Simulation summary

CuO2 (P42/mnm); r²SCAN; magnetic moment 0.00 μB per atom
AgBiOS (P4/nmm, tetragonal); r²SCAN+rVV10; magnetic moment 0.00 μB per atom
HfRhCu2 (I4/mmm); r²SCAN+rVV10; magnetic moment 0.00 μB per atom
Y3GeS2 (Immm, orthorhombic); r²SCAN; magnetic moment 0.00 μB per atom
Sc2Zr3C4 (scandium zirconium carbide) (C2/m, monoclinic); r²SCAN (remark: the magnetic order is undecided); magnetic moment 0.06 μB per atom
PuPd2Si2 (plutonium palladium silicide) (I4/mmm, tetragonal); r²SCAN; magnetic moment 0.00 μB per atom
La-Y-Au compound LaYAu3 (Cmcm, orthorhombic); r²SCAN; magnetic moment 0.00 μB per atom
PrNiGe3 (praseodymium nickel germanide) (Cmmm, orthorhombic); r²SCAN (remark: 4f moments left out); magnetic moment 0.00 μB per atom